First-principles data

FeTiTaO6 (P4_2nm), start: r²SCAN / spin-polarised G0W0@r²SCAN / margin from the conduction edge up to the lowest empty d level by G0W0 from r2SCAN 0.00 eV